formula, space group, case, method, maximum change in position of a host atom [Å]
Sn5Ge6Si5, P1, "neutral Ge vacancy (site 2 of 6), 32-atom cell", r2SCAN, 2.576
hexagonal Sr₄Zn₂AlSi₅, "P-6m2, hexagonal", "neutral Sr self-interstitial, 36-atom host supercell", r2SCAN, 0.713
cubic Cs₂SiH₆, "Fm-3m, cubic", "neutral H self-interstitial, 36-atom host supercell", r2SCAN, 1.245
Y3Zn2Si4, C2/m, "neutral Y interstitial, 27-atom cell", r2SCAN, 0.735
tetragonal Zr₄IrPt, "P4/mcc, tetragonal", "neutral Pt self-interstitial, 24-atom host supercell", r2SCAN, 0.475
triclinic RbAuS₂O₈, "P-1, triclinic", "neutral Au self-interstitial, 36-atom host supercell", HSE06, 0.580
tetragonal In₃NSb₂, "I-4m2, tetragonal", "neutral In vacancy (next to 2 N), 30-atom host supercell", r2SCAN, 0.663
triclinic Hf₃Sn₂Se₅Te₅, "P1, triclinic", "neutral Te self-interstitial, 30-atom host supercell", r2SCAN+D3(BJ), 0.358
orthorhombic FeBiO₄, "Cmmm, orthorhombic", "neutral H at an interstitial site, 24-atom host supercell", r2SCAN, 0.281
orthorhombic TaNb₂WSe₈, "Pmm2, orthorhombic", "neutral O at an interstitial site, 24-atom host supercell", r2SCAN+D3(BJ), 0.606
ScCu2InO4, R-3m, "neutral O interstitial, 32-atom cell", PBEsol, 0.353
monoclinic BaAgAuSnSe₄, "C2, monoclinic", "neutral Ag self-interstitial, 32-atom host supercell", r2SCAN, 0.312
trigonal KGeVCl₆, "P312, trigonal", "neutral Cl self-interstitial, 27-atom host supercell", r2SCAN, 0.749
Chevrel-phase KMo₆S₈, -, "neutral H at an interstitial site, 30-atom host supercell", r2SCAN, 0.031
CsSrN9, C2/c, "neutral Ar interstitial, 44-atom cell", r2SCAN, 1.837
tetragonal Pt₈In₂P, "P4/mmm, tetragonal", "neutral P on the Pt site (site 3 of 3), 33-atom host supercell", r2SCAN, 0.227
CuP2O4H4, P21/c, "neutral H interstitial, 44-atom cell", r2SCAN+D3(BJ), 0.549
monoclinic AgS₂, "P2/c, monoclinic", "neutral S vacancy (site 2 of 2), 24-atom host supercell", r2SCAN, 0.523
trigonal YSc₃In₂N₆, "P3m1, trigonal", "neutral F at an interstitial site, 48-atom host supercell", r2SCAN, 2.690
La4HfZrO10, Amm2, "neutral O vacancy (next to 1 Hf), 48-atom cell", HSE06, 0.129
orthorhombic TaVO₅, "Pmc2₁, orthorhombic", "neutral Cu at an interstitial site, 28-atom host supercell", r2SCAN, 0.662
LiRuF6, P312, "neutral H interstitial, 24-atom cell", r2SCAN, 0.284
HfGaS, P4/nmm, "neutral S interstitial, 48-atom cell", r2SCAN, 1.700
Sc3InO2, Pmmn, "neutral Sc interstitial, 24-atom cell", r2SCAN, 1.693
tetragonal AgSn₂, "I4/mmm, tetragonal", "neutral C at an interstitial site, 27-atom host supercell", r2SCAN, 0.283
tetragonal Ta₂Al, "I4₁/amd, tetragonal", "neutral N at an interstitial site, 24-atom host supercell", r2SCAN, 0.077
tetragonal In₃GaN₄, "I-42m, tetragonal", "neutral H at an interstitial site, 32-atom host supercell", r2SCAN, 0.218
trigonal Mo₂STe₃, "P3m1, trigonal", "neutral O at an interstitial site, 24-atom host supercell", rev-vdW-DF2, 0.381
triclinic YAu₃Ga₂, "P-1, triclinic", "neutral Ga self-interstitial, 24-atom host supercell", PBEsol, 1.675
hexagonal Zr₄C₃P, "P6₃/mmc, hexagonal", "neutral H at an interstitial site, 48-atom host supercell", r2SCAN, 0.051
rhombohedral FrIBrCl, "R3m, rhombohedral", "neutral Cl self-interstitial, 32-atom host supercell", HSE06, 1.047
tetragonal YSeF, "P4/nmm, tetragonal", "neutral Se vacancy, 24-atom host supercell", r2SCAN, 0.056